Computed values

DFT (PBEsol) gives FNbO₄Zr (space group No. 17) a formation energy from the elements of -3.12 eV atom⁻¹.

vdW-DF-C09 gives 1T-NbSe₂ (+5.4% shear strain between [11-20] and [0001]) (remark: without LO-TO splitting) a highest phonon wavenumber at q = 0 (without LO–TO splitting) of 304 cm^-1.

PET-OMat-S (machine-learned potential) predicts that CCa₂ (space group No. 225) has a lowest zone-centre optic mode frequency (negative when imaginary) of 227.5 cm^-1.

r2SCAN+rVV10 gives FeMnNi₈Pt₂ (space group No. 12) a cell volume per atom of 11.7 A^3/atom.

hybrid DFT (HSE06) predicts that BaSe₃Zr (space group No. 65) (on the lattice of BaZrS3) has a calculated E_g (direct) of 0.413 eV.

DFT (r2SCAN) gives Cd₂Cs₂SnTe₄ (space group No. 12) a volumetric mass density of 5.306 g/cm³, a mean nearest-neighbour distance of 3.104 Å, an a of 17.41 Å, a b-axis length of 4.715 Å, a lattice constant c of 9.008 Å and a cell angle beta (conventional cell) of 108.6 deg.

PET-OMAD-S (machine-learned potential) predicts that GaBP2 (space group Cm) has a cell volume per atom of 15.4 A^3/atom.

DFT (r2SCAN) gives Zn2SnSe4 (space group I-42m) a cell volume per atom of 25.8 A^3/atom.

M05-2X predicts that InKTe₂ (space group No. 140) has a calculated E_g (direct) of 4.526 eV.

DFT (LDA) predicts that F₄Si (space group No. 217) (at 4 GPa) has a lowest zone-centre optic mode frequency (negative when imaginary) of 214.4 cm^-1.

MACE-MPA-0 (machine-learned potential) predicts that ordered Cd₀.₅Hg₀.₂₅Mg₀.₂₅Se (space group No. 25) has a formation energy from the elements of -0.68 eV atom⁻¹.

DFT (PBEsol) predicts that As₃CuHf₂ (space group No. 115) has a lowest zone-centre optic mode frequency (negative when imaginary) of 60.96 cm^-1.